rev-vdW-DF2 gives an ordered monolayer of the carboxylic acid C11H5F17O2 (R-COOH → RCOO* + H*, R = 1H,1H,2H,2H-perfluorodecyl, H* on a surface anion) on bare hexagonal La2O3(0001) (3.74 molecules per nm², 2 per cell) (remark: not checked against measurements; includes a rearrangement of the surface) an average reaction energy per adsorbate (uncoated surface and gas as reference, negative = favourable) of -2.62 eV and an energy change per unit area on reaction of the gas with the uncoated surface (negative if energy is released) of -9.8 eV/nm².
r2SCAN+rVV10 on rev-vdW-DF2 geometries gives an ordered monolayer of the alcohol C12H26O (R-OH → RO* + H*, R = dodecyl, H* on a surface anion) on pristine α-Al2O3(1-102) (2.74 molecules/nm², 2 per cell) (remark: not checked against measurements) an average reaction energy per adsorbate (uncoated surface and gas as reference, negative = favourable) of -2.72 eV.
rev-vdW-DF2 gives an ordered monolayer of the amine C6H7N (R-NH2 → RNH2*, R = phenyl) on (001) face of bare monoclinic ZrO2 (3.73 molecules/nm², 1 per cell) (remark: not checked against measurements; the surface may rebuild to a lower form) an average reaction energy per adsorbate (uncoated surface and gas as reference, negative = favourable) of -1.55 eV and an energy change per unit area on reaction of the gas with the uncoated surface (negative if energy is released) of -5.8 eV/nm².
BEEF-vdW on rev-vdW-DF2 geometries gives an ordered monolayer of the carboxylic acid C7H5F9O2 (R-COOH → RCOO* + H*, R = 1H,1H,2H,2H-perfluorohexyl, H* on a surface anion) on wurtzite ZnO, clean (10-10) surface (1.99 molecules/nm², 1 per cell) (remark: not checked against measurements) an average reaction energy per adsorbate (uncoated surface and gas as reference, negative = favourable) of -2.74 eV.